Simulation summary

SevenNet-l3i5 (machine-learned potential) gives rhombohedral ordered In0.5Al0.5Sb (R3m, #160) a volume of 33.2 Å³ per atom.